First-principles data

compound	space group	system	theory	remark	E_surf [J/m²]
(10-11)-oriented hexagonal HfFe6Sn6 surface	P6/mmm, no. 191	12.2 Å film	PBEsol	not the ground state	1.2
Sr4SbTe2Cl	I4/mmm	(100) surface, 16.3 Å film	SevenNet-0 (machine-learned potential)	-	0.2
Ga2AlSb3	P63mc	(10-10) surface, 11.2 Å film	PET-MAD-S 1.6 (machine-learned potential)	-	0.5
AgZn2GaO4	I-42m	(100) surface, 12.0 Å film	r2SCAN	-	1.3